Hf₀.₅Zr₀.₅O₂ in the polar orthorhombic Pca2_1 structure with Y replacing 6.25% and Ge replacing 3.12% of the cations, charge-balanced by vacancies on 1.56% of the O sites, zero external stress, random alloy modelled by one Zr₁₅Hf₁₄Y₂GeO₆₃ SQS; r²SCAN+rVV10; mean Y charge state from Bader partitioning, positive for electron loss: 2.25 e; mean Hf charge state from Bader partitioning, positive for electron loss: 2.73 e; mean Zr charge state from Bader partitioning, positive for electron loss: 2.69 e; mean Ge charge state from Bader partitioning, positive for electron loss: 2.48 e; mean O charge state from Bader partitioning, positive for electron loss: -1.36 e
monoclinic (P21/c) ZrO2 with Y on 18.8% of the cation sites and compensating vacancies on 4.69% of the O sites, stress-free, one quasi-random Zr26Y6O61 cell; r²SCAN+rVV10; mean Y charge state from Bader partitioning, positive for electron loss: 2.24 e; mean Zr charge state from Bader partitioning, positive for electron loss: 2.67 e; mean O charge state from Bader partitioning, positive for electron loss: -1.36 e
Y-doped ferroelectric ZrO₂ (Pca21, 6.25% cation substitution, 1.56% of O sites vacant for charge compensation) with dopants filling adjacent (001) cation planes one after another, Zr₃₀Y₂O₆₃ cell at its equilibrium lattice parameters; r²SCAN+rVV10; mean Y charge state from Bader partitioning, positive for electron loss: 2.24 e; mean Zr charge state from Bader partitioning, positive for electron loss: 2.69 e; mean O charge state from Bader partitioning, positive for electron loss: -1.35 e
polar orthorhombic (Pca21) HfO₂ with Y on 6.25% of the cation sites and compensating vacancies on 1.56% of the O sites, (111) growth plane, +3% biaxial strain, disorder represented by a single quasi-random Hf₃₀Y₂O₆₃ supercell; r²SCAN+rVV10; mean Y charge state from Bader partitioning, positive for electron loss: 2.25 e; mean Hf charge state from Bader partitioning, positive for electron loss: 2.73 e; mean O charge state from Bader partitioning, positive for electron loss: -1.37 e
polar orthorhombic (Pca21) ZrO2 with Y on 6.25% of the cation sites and F on 3.12% of the anion sites, stress-free, one quasi-random Zr30Y2O62F2 cell; r²SCAN+rVV10; mean Y charge state from Bader partitioning, positive for electron loss: 2.26 e; mean Zr charge state from Bader partitioning, positive for electron loss: 2.69 e; mean O charge state from Bader partitioning, positive for electron loss: -1.35 e; mean F charge state from Bader partitioning, positive for electron loss: -0.82 e
monoclinic Hf₀.₅Zr₀.₅O₂ of space group P21/c doped with Y (6.25% of cation sites) and Ti (3.12% of cation sites), compensated by vacancies on 1.56% of O sites, zero external stress, random alloy modelled by one Zr₁₅Hf₁₄Y₂TiO₆₃ SQS; r²SCAN+rVV10; mean Y charge state from Bader partitioning, positive for electron loss: 2.24 e; mean Hf charge state from Bader partitioning, positive for electron loss: 2.72 e; mean Zr charge state from Bader partitioning, positive for electron loss: 2.68 e; mean Ti charge state from Bader partitioning, positive for electron loss: 2.31 e; mean O charge state from Bader partitioning, positive for electron loss: -1.35 e
Y-doped monoclinic Hf₀.₅Zr₀.₅O₂ (P21/c) with Y on 18.8% of cation sites and charge-compensating vacancies on 4.69% of O sites, zero external stress, random alloy modelled by one Hf₁₃Zr₁₃Y₆O₆₁ SQS; r²SCAN+rVV10; mean Y charge state from Bader partitioning, positive for electron loss: 2.24 e; mean Hf charge state from Bader partitioning, positive for electron loss: 2.72 e; mean Zr charge state from Bader partitioning, positive for electron loss: 2.66 e; mean O charge state from Bader partitioning, positive for electron loss: -1.37 e
Y+Ta co-substituted HfO₂ with the tetragonal P42/nmc structure (cation-site fractions: 6.25% Y, 6.25% Ta), in-plane lattice fixed to the polar phase's (001) plane at -2% biaxial strain, most stable orientation of this phase, one Hf₂₈Y₂Ta₂O₆₄ special quasirandom structure; r²SCAN+rVV10 (remark: the tetragonal cell is distorted, and is tetragonal only on average); mean Y charge state from Bader partitioning, positive for electron loss: 2.26 e; mean Hf charge state from Bader partitioning, positive for electron loss: 2.73 e; mean Ta charge state from Bader partitioning, positive for electron loss: 3.00 e; mean O charge state from Bader partitioning, positive for electron loss: -1.36 e
P42/nmc-phase Hf₀.₅Zr₀.₅O₂ with 3.12% Y and 3.12% Gd cation substitution, compensated by vacancies on 1.56% of the O sites, zero external stress, random alloy modelled by one Hf₁₅Zr₁₅YGdO₆₃ SQS; r²SCAN+rVV10; mean Y charge state from Bader partitioning, positive for electron loss: 2.26 e; mean Hf charge state from Bader partitioning, positive for electron loss: 2.73 e; mean Zr charge state from Bader partitioning, positive for electron loss: 2.70 e; mean Gd charge state from Bader partitioning, positive for electron loss: 2.22 e; mean O charge state from Bader partitioning, positive for electron loss: -1.36 e
monoclinic HfO₂ of space group P21/c doped with Y (3.12% of cation sites) and Gd (3.12% of cation sites), compensated by vacancies on 1.56% of O sites, zero external stress, random alloy modelled by one Hf₃₀YGdO₆₃ SQS; r²SCAN+rVV10; mean Y charge state from Bader partitioning, positive for electron loss: 2.24 e; mean Hf charge state from Bader partitioning, positive for electron loss: 2.72 e; mean Gd charge state from Bader partitioning, positive for electron loss: 2.17 e; mean O charge state from Bader partitioning, positive for electron loss: -1.36 e
polar orthorhombic (Pca21) HfO2 with Y on 12.5% of the cation sites, Ce on 6.25% of the cation sites and compensating vacancies on 3.12% of the O sites, stress-free, one quasi-random Hf26Y4Ce2O62 cell; r²SCAN+rVV10 (remark: the polar phase is strongly distorted); mean Y charge state from Bader partitioning, positive for electron loss: 2.25 e; mean Hf charge state from Bader partitioning, positive for electron loss: 2.73 e; mean Ce charge state from Bader partitioning, positive for electron loss: 2.41 e; mean O charge state from Bader partitioning, positive for electron loss: -1.37 e
Y+Ta co-substituted HfO₂ with the tetragonal P42/nmc structure (cation-site fractions: 12.5% Y, 12.5% Ta), zero external stress, random alloy modelled by one Hf₂₄Y₄Ta₄O₆₄ SQS; r²SCAN+rVV10; mean Y charge state from Bader partitioning, positive for electron loss: 2.27 e; mean Hf charge state from Bader partitioning, positive for electron loss: 2.74 e; mean Ta charge state from Bader partitioning, positive for electron loss: 3.00 e; mean O charge state from Bader partitioning, positive for electron loss: -1.36 e